Simulation summary

1. Co3Lu2Si5 (Ibam, no. 72): revPBE net moment 0.03 μB/atom